First-principles data

Ta3Sn on AlGaN2(10-10) / DFT (r2SCAN) / specific interfacial energy: 1.32 J/m^2
Se-for-Ge/Si substitution at the CoSi<sub>2</sub>(001)/Si<sub>0.5</sub>Ge<sub>0.5</sub>(001) heterointerface, 0.81×10¹⁴ cm⁻² / DFT (r2SCAN) (remark: the contact is strongly strained; an idealized interface; this method failed its lab check) / interfacial segregation energy relative to bulk Si<sub>0.5</sub>Ge<sub>0.5</sub>: -1.38 eV / interfacial segregation energy relative to bulk CoSi<sub>2</sub>: -0.92 eV
tetragonal In (101)/trigonal SrMg<sub>2</sub>As<sub>2</sub> (0001) interface / r2SCAN+rVV10 (remark: this method failed a lab check: work of separation) / interfacial work of separation: 0.76 J/m^2
cubic Ge (110)/tetragonal ZnSnP<sub>2</sub> (110) interface / r2SCAN+rVV10 / interfacial work of separation: 2.19 J/m^2 / shortest interatomic distance across the interface: 2.35 Å / potential energy step across the interfacial dipole layer: 0.01 eV
Ti(0001)/4H-SiC(0001) contact with an interfacial Cl interstitial, 3.05×10¹⁴ cm⁻² / hybrid DFT (HSE06) (remark: the cell has a built-in field; a lone dopant may differ; an idealized interface; the same calculation in r2SCAN failed its lab check on Si and Ge) / electron Schottky barrier height: 1.07 eV / φ<sub>B</sub>,p: 2.07 eV
Sn (100)/WSSe monolayer (Se side down) / r2SCAN+rVV10 / energy per unit area to separate the interface into unrelaxed slabs: 0.391 J/m^2 / interfacial separation d<sub>int</sub>: 3.457 Å / contact work function: 4.209 eV / vacuum level change (sheet-covered minus bare surface): 0.824 eV
cubic MgAu (110)/cubic CrN (100) interface / r2SCAN+rVV10 / shortest interatomic distance across the interface: 2.21 Å / dipole potential step across the interface: 0.21 eV
Hf<sub>0.6</sub>Ga<sub>0.4</sub>O<sub>1.8</sub>/GaN / r2SCAN with hybrid band edges (remark: a learned potential made the glass) / valence-band offset ΔE<sub>v</sub> (hole barrier): 1.135 eV
Au (111)/WSe<sub>2</sub> monolayer / r2SCAN+rVV10 / energy per unit area to separate the interface into unrelaxed slabs: 0.616 J/m^2 / interfacial separation d<sub>int</sub>: 2.948 Å / contact work function: 5.267 eV / vacuum level change (sheet-covered minus bare surface): -0.847 eV
Y5Si3 on Si(111), with segregated S / DFT (r2SCAN) / specific interfacial energy: -0.67 J/m^2
film of hexagonal Nb<sub>3</sub>Te<sub>4</sub> (10-10) on rhombohedral B (01-12) / r2SCAN+rVV10 with HSE06 band edges (remark: this method failed a lab check: a barrier's change between two metals on one substrate) / n-type SBH: 1.07 eV / p-type SBH: 0.98 eV
InAlP<sub>2</sub> (110)/V interface / r2SCAN with HSE06 band edges (remark: this method failed a lab check: a barrier's change between two contacts on one III–V crystal; this method failed a lab check: a barrier's change between two nitrides or other such compounds on Si or Ge) / n-type SBH: 1.19 eV / p-type SBH: 1.04 eV
Pmn21 Cu2MgSiSe4(110) on P63mc ZnO(10-10) / r2SCAN+rVV10 with HSE06 band edges / valence-band edge of Cu<sub>2</sub>MgSiSe<sub>4</sub> above that of ZnO: 1.46 eV / conduction-band edge of Cu<sub>2</sub>MgSiSe<sub>4</sub> above that of ZnO: 1.06 eV
phosphorus replacing silicon at the interface of TiC(111) with 4H-SiC(000-1), 3.05×10¹⁴ cm⁻² / DFT (r2SCAN) (remark: a nearly equal site gives another shift; the reference site may not be converged; an idealized interface; this method failed its lab check on Si and Ge) / difference in dopant formation energy, interface minus bulk 4H-SiC: -0.24 eV
TiPt3 on GaN(0001) / r2SCAN with HSE06 band edges (remark: this method failed its lab check) / n-type SBH: 0.71 eV / p-type SBH: 2.45 eV
Ge (110)/RhSn interface / r2SCAN with HSE06 band edges (remark: this method failed its lab check) / n-type SBH: 0.65 eV / p-type SBH: 0.00 eV
orthorhombic BaAu<sub>2</sub>P<sub>4</sub> (001)/rhombohedral BaTiO<sub>3</sub> (11-20) interface / r2SCAN+rVV10 / shortest interatomic distance across the interface: 1.67 Å
diamond (110)/NbCr<sub>2</sub> interface / r2SCAN with HSE06 band edges (remark: this method failed its lab check) / n-type SBH: 4.15 eV / p-type SBH: 1.14 eV
hexagonal BN (0001)/cubic TaN (100) interface, which rearranged / r2SCAN+rVV10 (remark: this method missed its lab check) / film's static dielectric constant along the surface normal: 3.26
AlSb (001)/V<sub>2</sub>AlC interface / DFT (r2SCAN) / specific interfacial energy: 1.29 J/m^2
Al<sub>3</sub>Zn/ZrO<sub>2</sub> / DFT (r2SCAN) (remark: a learned potential made the glass; this method failed a lab check: effective work function on HfO₂) / effective work function (EWF): 3.686 eV
P4/nmm HfSiS(001) on P42/mnm RuO2(110) / r2SCAN+rVV10 / interfacial work of separation: 0.75 J/m^2 / shortest interatomic distance across the interface: 1.65 Å / Φ(HfSiS) − Φ(RuO<sub>2</sub>): -0.74 eV
cubic TaC (100)/hexagonal Nb<sub>2</sub>AlC (0001) interface / r2SCAN+rVV10 / interfacial work of separation: 4.07 J/m^2 / shortest interatomic distance across the interface: 2.26 Å / Φ(TaC) − Φ(Nb<sub>2</sub>AlC): -1.15 eV
tetragonal BaNb<sub>4</sub>O<sub>6</sub> (100)/orthorhombic TiGe<sub>2</sub> (111) interface / r2SCAN+rVV10 / interfacial work of separation: 2.10 J/m^2 / shortest interatomic distance across the interface: 2.51 Å / Φ(BaNb<sub>4</sub>O<sub>6</sub>) − Φ(TiGe<sub>2</sub>): -1.10 eV